formation of RhH(Me-amd)I(CO) from Rh(Me-amd)(CO) and HI by gas-phase oxidative addition, Me-amd: N,N'-dimethylacetamidinate by ωB97M-V//ωB97X-D3(BJ) (remark: this method missed its lab check on transition metals' reaction enthalpies) → Δ_rH(298 K) -171.1 kJ/mol, Gibbs free energy of the products relative to the reactants at 100 °C and 1 bar -114.4 kJ/mol, Gibbs free energy of the products relative to the reactants at 200 °C and 1 bar -98.7 kJ/mol, Gibbs free energy of the products relative to the reactants at 300 °C and 1 bar -83.1 kJ/mol, Gibbs free energy of the products relative to the reactants at 400 °C and 1 bar -67.5 kJ/mol
α-cristobalite SiO2(101) with 4.9 single silanols per nm², band of the bend of OH bonded to Si (mixed with the Si-O stretch of OH bonded to Si; motion of the slab's own bonds; one mode per cell) at the reacting site before the step O-H* + Hf(MeCp)2Me(OMe) → O-Hf(MeCp)Me(OMe)* + MeCpH, 1.6 nm² cell by DFT (PBEsol) (remark: such values missed their lab check in r2SCAN+rVV10) → ω_harm 991 cm⁻¹
tetragonal LaCu2Si2 (I4/mmm), (111) single crystal, transport along [1-10], fully diffuse surface scattering (p = 0) by r2SCAN + a Boltzmann size-effect model (remark: not checked against measurements; its bulk resistivity comes from a calculation that missed its lab check) → line resistivity at 295 K (5 nm CD, aspect ratio 1) 37.8 μΩ-cm, line resistivity at 295 K (10 nm CD, aspect ratio 1) 25.5 μΩ-cm, line resistivity at 295 K (20 nm CD, aspect ratio 1) 19.2 μΩ-cm
Ir(hfac)(CO)2 adsorbed on Ir(111) precovered with 11.2 Al per nm², 1.61 nm² cell, hfac: hexafluoroacetylacetonate by rev-vdW-DF2 (remark: the surface itself rearranges; it may split as it lands; the search may have missed a lower arrangement of the layer) → shortest Ir-Al distance (adsorbate Ir, surface Al) 2.61 Å, shortest O-Al distance (adsorbate O, surface Al) 1.84 Å, max. Ir-C bond length (adsorbate) 2.32 Å, max. C-O bond length (adsorbate) 1.47 Å, longest carbon-carbon bond length in the adsorbate 1.53 Å, max. C-F bond length (adsorbate) 1.38 Å
SiHF3 on the Co/Si-terminated (110) surface of CoSi2 by detailed balance with unit sticking on r2SCAN+rVV10//rev-vdW-DF2 (remark: the same calculation in rev-vdW-DF2 missed its lab check on binding energies) → base-10 logarithm of the desorption rate constant in s⁻¹ at 200 °C 12.5, base-10 logarithm of the desorption rate constant in s⁻¹ at 300 °C 12.9, base-10 logarithm of the desorption rate constant in s⁻¹ at 400 °C 13.1
amorphous Si3N4 model with F and NH, rearranged, after 1.7 N per square nanometre were each replaced by 3 F, removal of one surface atom as SiF4(g), A = 1.16 nm² per surface cell by HSE06//r2SCAN+rVV10 (remark: not checked against measurements; a rebuilt layer, which a real surface needn't reach; an upper bound; one patch of a glass that a learned potential made) → E_removal (easiest site found, any ligands from the surface) 2.56 eV
indium gallium oxide (amorphous, 1 In per 1 Ga), In atom (bonded to 5 O and 1 H; to 6 O without the defect; 2.26 Å from the defect) at an O vacancy holding one H (charge +1; as H on metal; the missing O was bonded to 3 In and 1 Ga; nearest metals Ga at 1.9 Å, In at 2.3 Å, In at 2.6 Å, In at 2.7 Å and Ga at 3.6 Å) by DFT (r2SCAN) (remark: not checked against measurements; a learned potential made the glass; without the cell's charged background, about 0.2 eV higher per unit of positive charge; with the core hole its sign may differ) → In 1s binding energy shift without final-state effects, relative to the In average in the defect-free film 0.26 eV, In 1s BE shift (initial state only, same atom, defective minus pristine) 0.50 eV
h-BN (P6_3/mmc), B-on-N antisite, net magnetization 0 μB (q = 0), 1 μB (q = -1) by DD-r2SCAN (remark: such values missed their lab check) → vertical emission energy for radiative capture of an electron by the defect in charge state 0 2.42 eV, vertical photoionization energy for electron emission from charge state -1 3.22 eV, E_em for hole capture at q = -1 (vertical, if radiative) 3.52 eV, E_abs for hole photoemission to the valence band from q = 0 (vertical) 4.32 eV
rhombohedral PtCoO2 (R-3m), delafossite structure, in shear on (0001) along [0-110], other stresses relaxed by DFT (r2SCAN) (remark: run without spin, though a magnetic state lies lower at the highest stress) → length of the most stretched Pt–O bond at 17.5% shear strain 2.023 Å, length of the most stretched Pt–O bond at 21% shear strain 2.037 Å, length of the most stretched Pt–O bond at 24.5% shear strain 2.054 Å, length of the most stretched Pt–O bond at 28% shear strain 2.078 Å, length of the most stretched Pt–O bond at 31.5% shear strain 2.111 Å, length of the most stretched Pt–O bond at 35% shear strain 2.163 Å
gaseous VO(OMe), name: methoxooxovanadium by binary-encounter-Bethe (BEB) theory on G0W0 levels//ωB97X-D3(BJ) (remark: not checked against measurements) → 70 eV total electron ionisation (EI) cross-section 10.8 Å², 100 eV total electron ionisation (EI) cross-section 10.8 Å², 200 eV total electron ionisation (EI) cross-section 9.11 Å², 500 eV total electron ionisation (EI) cross-section 5.65 Å², 1000 eV total electron ionisation (EI) cross-section 3.50 Å²
non-crystalline In–Ga–Zn oxide with [In]:[Ga]:[Zn] = 10:1:1, O atom (bonded to 4 In at 2.11 to 2.27 Å) (the lower in coupling of 2 such), quenched sample no. 5, free of defects by HSE06 on r2SCAN geometries (remark: such values missed their lab check; a learned potential made the glass) → ¹⁷O quadrupole coupling constant (C_Q) 1.58 MHz
Si(100)-(2×1), with one H on each dimer atom, C atom (in C5H12CuNO; bonded to 3 H and N; one of 2 alike) of the adsorbed product of the step Si-H* + Cu(dmap)2 → Si-Cu(dmap)* + Hdmap (dmap = 1-dimethylamino-2-propoxo), coverage 0.85 per nm² by PBEsol ΔSCF on r2SCAN+rVV10 geometries (remark: its lab check passed, but had no case like this; the product may have lower forms) → C 1s core ionization energy (relative to the vacuum level of the surface with no adsorbate, calibrated using one experimental peak) 290.58 eV